Calculated properties

NaAsF6 (R-3), K substituting for Na, 1 in 4
functional: PBEsol
unit-cell parameter a: 5.429 Å
c: 14.55 Å
average of the 6 shortest interatomic distances from the doping site: 2.578 Å
atomic volume change ΔΩ/Ω0: 3.998 %

MgHgZnTe₃ (No. 156), (112̄0) surface plane, t_film = 4.5 Å
functional: HSE06
IP: 5.87 eV

Zn₃Ga₂GeO₈ (No. 8)
functional: PBE
average distance between Zn and its 4 nearest neighbours: 2.047 Å

BAlSb₂ (No. 160), germanium dopant on a boron site, 1 in every 7 substituted
functional: PBE
unit-cell parameter a: 4.119 Å
c: 20.45 Å
average of the 4 shortest interatomic distances from the doping site: 2.780 Å
atomic volume change ΔΩ/Ω0: 3.719 %